Computed values

We ran DFT (r2SCAN) on La2WCrC3 (space group Cm) and found that its maximum ρλ over the transport axes is 48.1 ×10⁻¹⁶ Ω m².